DFT results

ZrRhSn (space group P-62c)
functional: r2SCAN
percent expansion of the a axis for 1% volume expansion: 0.27
percent change in lattice parameter c per 1% change in volume: 0.47

Cr3S4-type FeTi2S4 (space group C2/m)
functional: r2SCAN
E_form: -1.33 eV/atom

Cs3AuGe4 (space group Pmmn), n-type carriers
functional: r²SCAN with spin–orbit coupling
remark: The undoped crystal's own electrons and holes change the coefficient by 10 μV/K or more up to 10¹⁸ per cm³ at 900 K, and the second set's often at heavier doping and lower temperature too. Those values hang on the gap, and on giving electrons and holes the same relaxation time. r2SCAN usually makes a gap too narrow. HSE06 gives these bands a gap of 1.24 eV
thermoelectric power at 300 K and a carrier density of 1e+18 cm⁻³: -514 μV/K
thermoelectric power at 300 K and a carrier density of 1e+19 cm⁻³: -318 μV/K
thermoelectric power at 300 K and a carrier density of 1e+20 cm⁻³: -137 μV/K
thermoelectric power at 300 K and a carrier density of 1e+21 cm⁻³: -31 μV/K

hexagonal mercury monoxide
functional: r²SCAN+rVV10 and r²SCAN
elastic stiffness C11: 67.1 GPa
elastic stiffness C12: 31.1 GPa
elastic stiffness C13: 36.5 GPa
elastic stiffness C33: 76.9 GPa
elastic stiffness C44: 16.1 GPa
elastic stiffness C14: 5.7 GPa

Mg2ZnMnO4 (space group I-42m)
functional: r²SCAN+U
root-mean-square displacement of magnesium along the c axis at 298 K: 0.081 Å
u_rms,⊥c(Mg, 298 K): 0.079 Å
root-mean-square displacement of zinc along the c axis at 298 K: 0.080 Å
u_rms,⊥c(Zn, 298 K): 0.084 Å
root-mean-square displacement of manganese along the c axis at 298 K: 0.084 Å
u_rms,⊥c(Mn, 298 K): 0.085 Å

molybdite (molybdic anhydride), p-type conduction
functional: HSE06 with spin–orbit coupling
(PF/τ)_max (300 K): 16 ×10¹⁰ W/(m K² s)
(PF/τ)_max (600 K): 34 ×10¹⁰ W/(m K² s)
(PF/τ)_max (900 K): 51 ×10¹⁰ W/(m K² s)

Ga2Se5 (space group C2/m), n-type carriers
functional: HSE06 with spin–orbit coupling
thermoelectric power at 600 K and a carrier density of 1e+18 cm⁻³: -504 μV/K
thermoelectric power at 600 K and a carrier density of 1e+19 cm⁻³: -310 μV/K
thermoelectric power at 600 K and a carrier density of 1e+20 cm⁻³: -147 μV/K
thermoelectric power at 600 K and a carrier density of 1e+21 cm⁻³: -45 μV/K

NiTaO4 (space group I41md)
functional: r²SCAN+U
mean phonon frequency ⟨ω⟩ for Ni atoms: 277 cm-1
mean phonon frequency ⟨ω⟩ for Ta atoms: 154 cm-1
mean phonon frequency ⟨ω⟩ for O atoms: 446 cm-1